First-principles data

Mo_Co at the Si-terminated CoSi₂(111)/Ta-terminated WC-type TaN(0001) coincidence interface, one solute atom per 0.86 nm², matched at 7:12 surface cells, rotated by 10.9°, TaN strained by -2.2% and -2.2% by r2SCAN meta-GGA (remark: not checked against measurements; an idealized interface, with no sites tried inside the TaN; the conductor would break within itself first) => free-surface segregation energy from its most stable form, off the lattice sites beside an empty Co site, in bulk CoSi2 (negative if bound) (solute on the TaN fracture surface) 0.43 eV